When acetic acid adsorbed on β-Si3N4(0001) with 6.0 F and 6.0 NH per nm² (non-dissociative adsorption, θ = 0.67 nm⁻²) is calculated with r2SCAN+rVV10, the shortest H···F hydrogen-bond distance (adsorbate O-H donor) is 1.91 Å, the largest-magnitude change in C-O bond length on adsorption (signed) is -0.022 Å, the largest-magnitude change in O-H bond length on adsorption (signed) is 0.007 Å and the largest-magnitude change in C-H bond length on adsorption (signed) is 0.006 Å.
When SiMe3(NHSiMe3) adsorbed on Si(100)-(2×1), with one NH2 and one H on each dimer, and every NH2 on the same side of the row (non-dissociative adsorption, θ = 0.85 nm⁻²) is calculated with r2SCAN+rVV10, the shortest hydrogen bond donated by surface N-H groups, H···N distance is 2.15 Å and the largest-magnitude change in N-H bond length on adsorption (signed) is 0.011 Å.